CH₂C(O)O adsorbate on Rh(100)
functional: rev-vdW-DF2
shortest interfacial C–Rh bond, adsorbate C to surface Rh: 2.13 Å
shortest interfacial O–Rh bond, adsorbate O to surface Rh: 2.07 Å
intramolecular C–H bond length of the adsorbed species: 1.09 Å
adsorbate C–C bond length: 1.45 Å
maximum C–O bond distance in the adsorbate: 1.34 Å